When Mg1 O2 Sr2 Te1 (P4/mmm) is calculated with r2SCAN+rVV10, the density is 5.13 g/cm³, the energy above competing phases is 86 meV/atom and the cohesive energy is 4.93 eV/atom.
We ran r2SCAN meta-GGA on Mn1 N2 Zn1 (P1) and found that its computed band gap is 0.00 eV.
We ran r2SCAN meta-GGA on Heusler LiNi2Ge (Fm-3m) and found that its formation energy is -0.33 eV per atom.
When Pd7 Sc1 (Fm-3m) is calculated with r2SCAN meta-GGA, the density is 10.74 g/cm³, the energy above competing phases is 12 meV/atom, the cohesive energy is 4.54 eV/atom and the states at Fermi level is 0.89 per eV per atom.